Calculated properties

Task: estimate the r²SCAN+rVV10 result for the reaction O-SiHCl2* + H → O-SiCl2* + H2 (hydrogen abstraction by a radical; following O-H* + SiHCl3 → O-SiHCl2* + HCl; the grafted Si is bonded to one O of the surface) on α-cristobalite SiO2(101) with 4.9 single silanols per nm² (1.63 nm² cell) (remark: not checked against measurements).
Answer: activation barrier (from the adsorbed state) 0.01 eV, transition-state energy (relative to the separated reactants) -0.02 eV, reverse barrier (from the adsorbed products) 0.65 eV and overall barrier (largest rise from any state to a later one, desorption included) 0.07 eV

Q: What does optB86b-vdW give for monolayer GaSe-type AlS on a polar monolayer of CuInP2S6 (√3×√3 on 1×1 cells, rotated by 30°, the polar layer strained to fit, as the polar layer's dipole switches from away from GaSe-type AlS to toward it) (remark: not checked against measurements)?
A: The change in energy is -1.36 meV/Å², the change in the electrostatic potential step (vacuum above minus below) is 0.897 V, the change in the conduction band offset (GaSe-type AlS's edge minus the polar layer's) is -0.558 eV and the change in the mean electrostatic potential at GaSe-type AlS's atoms relative to the polar layer's is 0.485 V.